Calculated properties

Formula	Symmetry	Functional	First-neighbor distance r(O–S) [angstrom]
monoclinic C₁₂H₁₅N₃O₇S	P2₁	r²SCAN+rVV10	1.46